Computed values

When gold on the palladium site in Ga2CuPdBa in Cmme (1 in 6) is calculated with v2-sregTM, the D(E) averaged from about 0.4 eV below to about 0.4 eV above EF is 0.543 states/eV per atom.
We ran HISS on gallium on the aluminum site in AlNi4PdP in P4/mmm (1 in 4) and found that its D(E) averaged from about 0.4 eV below to about 0.4 eV above EF is 0.126 states/eV per atom.
When a neutral platinum-site vacancy (site 3 of 5) in Zn3AgPt12 in P4/mmm (32-atom cell) is calculated with r2SCAN+rVV10, the D(E) averaged from about 0.4 eV below to about 0.4 eV above EF is 0.722 states/eV per atom.
When Pt3Fe8Mn in Cmmm is calculated with HSE12s (remark: not the ground state; doubtful: the run may have ended in a false, metastable or unconverged electronic or spin state), the D(E) averaged from about 0.4 eV below to about 0.4 eV above EF is 0.243 states/eV per atom, the near-EF spin polarization is -31.85 % and the maximum site-projected spin moment is 4.114 μB.
We ran DFT (PBEsol) on a neutral C interstitial in HfWMo2Si8 in Cmmm (24-atom cell) and found that its D(E) averaged from about 0.4 eV below to about 0.4 eV above EF is 0.288 states/eV per atom.
We ran r2SCAN+SOC on a neutral molybdenum-site vacancy (next to 8 Mo) in Mo5Ta3 in Im-3m (32-atom cell) and found that its D(E) averaged from about 0.4 eV below to about 0.4 eV above EF is 0.677 states/eV per atom.
We ran DFT (PBEsol) on a neutral Ba vacancy (site 1 of 2) in Ba3TaSn2O9 in P4/mmm (30-atom cell) and found that its D(E) averaged from about 0.4 eV below to about 0.4 eV above EF is 0.005 states/eV per atom.
When Ni substituting for Pd (site 1 of 2) in Pd4Al in P213 (6.25% Ni) is calculated with hybrid DFT (HSE06), the D(E) averaged from about 0.4 eV below to about 0.4 eV above EF is 0.378 states/eV per atom.
When SnIn3Au4Sb4 in Cm is calculated with BEEF-vdW, the D(E) averaged from about 0.4 eV below to about 0.4 eV above EF is 0.402 states/eV per atom.
We ran DFT (r2SCAN) on Ti2GeWC4 in Cm and found that its D(E) averaged from about 0.4 eV below to about 0.4 eV above EF is 0.304 states/eV per atom.
When TaNb2Ge6 in C222 is calculated with WC, the D(E) averaged from about 0.4 eV below to about 0.4 eV above EF is 0.343 states/eV per atom.
When chromium on the titanium site in NiAs-type titanium monosulfide (1 in 18) is calculated with DFT (r2SCAN) (remark: doubtful: the cells may be in different spin or electronic states, so their differences needn't come from the stated change), the D(E) averaged from about 0.4 eV below to about 0.4 eV above EF is 0.594 states/eV per atom.